Computed values

HfSiO4 (I41/amd), F on O's site, net spin 1 μB at charge 0 and 0 μB at charge -1 by r²SCAN (remark: one charge is never the lowest (negative U)) → total mass-weighted distortion ΔQ (0/-1) 2.49 amu^½ Å, largest single-atom relaxation between charge states 0 and -1 0.18 angstrom
interstitial H near the interface of nitrided SiO2 on Si0.75Ge0.25(110) strained to Si, on the a-SiO2 side, 5.1 Å from interface 2, bonds: 1 O at charge +1, 1 Si at charge -1 by HSE (remark: one site in one model; one charge is only metastable; its depth differs with its charge; this method missed its lab check; includes rebonding) → mass-weighted distortion ΔQ (+1/0) 4.9 amu^½ Å
HfO2 (Pca21), In on Hf's site, net spin 1 μB at charge -2 and 0 μB at charge -3 by DD-r²SCAN (remark: one charge is never the lowest (negative U); the same atoms are lower as another defect) → total mass-weighted distortion ΔQ (-2/-3) 5.71 amu^½ Å, largest single-atom relaxation between charge states -2 and -3 0.50 angstrom
zinc blende SiGe, substitutional Sb on the Si site neighboring the Si vacancy, ordered-alloy cell, N↑ − N↓ equivalent to 2 μB with defect charge -1 and 1 μB with defect charge -2 by r²SCAN (remark: the same atoms are lower as another defect; the spin is unsure; it has rearranged away from the named sites) → total mass-weighted distortion ΔQ (-1/-2) 13.55 amu^½ Å, largest single-atom relaxation between charge states -1 and -2 1.41 angstrom
IGZO (P2/m), substitutional Al on the Zn site neighboring the In vacancy, cations ordered, In site, first shell of 6 O with mean distance 2.19 Å, m_tot = 1 μB at q = +1 and 2 μB at q = 0, metastable (not lowest-energy) state at q = +1 by DD-r²SCAN (remark: the same atoms are lower as another defect; may be a broken-symmetry spin state; one charge is never the lowest (negative U); the spin is unsure) → total mass-weighted distortion ΔQ (+1/0) 3.50 amu^½ Å, largest single-atom relaxation between charge states +1 and 0 0.22 angstrom
monoclinic zirconia (P2_1/c), substitutional vanadium on the Zr site, M_tot = 1 μ_B at q = 0, M_tot = 2 μ_B at q = -1 by HSE → total mass-weighted distortion ΔQ (0/-1) 3.01 amu^½ Å, largest single-atom relaxation between charge states 0 and -1 0.23 angstrom
alpha-alumina (R-3c), substitutional Hg on the Al site, M_tot = 1 μ_B at q = -2, M_tot = 0 μ_B at q = -3 by HSE → total mass-weighted distortion ΔQ (-2/-3) 2.48 amu^½ Å, largest single-atom relaxation between charge states -2 and -3 0.15 angstrom
ZB gallium arsenide, substitutional S on the As site neighboring the Ga vacancy, M_tot = 2 μ_B at q = 0, M_tot = 1 μ_B at q = -1 by DD-r²SCAN (remark: the spin is unsure) → total mass-weighted distortion ΔQ (0/-1) 2.99 amu^½ Å, largest single-atom relaxation between charge states 0 and -1 0.16 angstrom
zinc blende boron nitride, substitutional Fe on the B site, N↑ − N↓ equivalent to 0 μB at q = +1 and 1 μB at q = 0, higher-lying local minimum at q = 0 by HISS (remark: a lower electronic state was found) → total mass-weighted distortion ΔQ (+1/0) 0.88 amu^½ Å, largest single-atom relaxation between charge states +1 and 0 0.10 angstrom
hexagonal lanthanum oxide (P-3m1), substitutional Sc on the La site, M_tot = 1 μ_B at q = +1, M_tot = 0 μ_B at q = 0 by r²SCAN (remark: one charge would lose its carrier to a band) → total mass-weighted distortion ΔQ (+1/0) 2.29 amu^½ Å, largest single-atom relaxation between charge states +1 and 0 0.10 angstrom
disilicon dinitride oxide (Cmc2_1), substitutional C on the N site, M_tot = 0 μ_B at q = +1, M_tot = 1 μ_B at q = 0 by HSE → total mass-weighted distortion ΔQ (+1/0) 1.24 amu^½ Å, largest single-atom relaxation between charge states +1 and 0 0.16 angstrom
wurtzite beryllium oxide (P6_3mc), Be vacancy, M_tot = 1 μ_B at q = -1, M_tot = 0 μ_B at q = -2 by HISS → total mass-weighted distortion ΔQ (-1/-2) 0.94 amu^½ Å, largest single-atom relaxation between charge states -1 and -2 0.14 angstrom
interstitial O near the interface of amorphous SiO2 on amorphous InGaZnO4, 3.7 Å into the amorphous InGaZnO4 from interface 1, bonded to 1 O at charge +2, bonded to 2 Ga + 1 In at charge -2 by HSE (remark: one site in one model; a metastable level; the glass itself may hold the carrier; the defect moves or rebonds away from this site; its depth differs with its charge; this method missed its lab check; includes rebonding) → mass-weighted distortion ΔQ (0/-1) 6.1 amu^½ Å
4H-SiC (P63mc), N on C's site next to O on C's site, on the hexagonal site of C and the hexagonal site of C, net spin 1 μB at charge +2 and 0 μB at charge +1, in a metastable form at charge +1 by HSE (remark: the pair isn't bound at some charges) → total mass-weighted distortion ΔQ (+2/+1) 2.35 amu^½ Å, largest single-atom relaxation between charge states +2 and +1 0.26 angstrom
alpha-quartz silica (P3_221), substitutional Mg on the Si site neighboring substitutional P on the Si site, M_tot = 1 μ_B at q = +2, M_tot = 0 μ_B at q = +1 by DD-r²SCAN (remark: it has rearranged away from the named sites) → total mass-weighted distortion ΔQ (+2/+1) 3.65 amu^½ Å, largest single-atom relaxation between charge states +2 and +1 0.48 angstrom
beta-Si3N4 (P63/m), Ge on Si's site next to Ge on Si's site, net spin 1 μB at charge -1 and 0 μB at charge -2, in a metastable form at charge -2 by HSE (remark: one charge is never the lowest (negative U)) → total mass-weighted distortion ΔQ (-1/-2) 2.81 amu^½ Å, largest single-atom relaxation between charge states -1 and -2 0.46 angstrom